{"compound": "ilmenite-type CaPbO3", "space_group": "R-3", "method": "PBE0", "compression modulus [GPa]": 121}
{"compound": "Ag2ZnSnS4", "space_group": "I-42m", "method": "GGA-PBEsol", "compression modulus [GPa]": 66}
{"compound": "L12 AgCu3", "method": "GGA-PBEsol", "compression modulus [GPa]": 150}
{"compound": "PtZr3SSe7", "space_group": "P3m1", "method": "rVV10", "compression modulus [GPa]": 38}
{"compound": "CuAl2PS2", "space_group": "I-4m2", "method": "PET-OMat-S (machine-learned potential)", "compression modulus [GPa]": 81}
{"compound": "Ru2NiPtO8", "space_group": "Immm", "method": "PET-OMat-S (machine-learned potential)", "compression modulus [GPa]": 204}
{"compound": "LiHf2Ti", "space_group": "P4/mmm", "method": "HSE06", "compression modulus [GPa]": 61}
{"compound": "GaB2N2P", "space_group": "I-4m2", "method": "PET-OMat-S (machine-learned potential)", "compression modulus [GPa]": 192}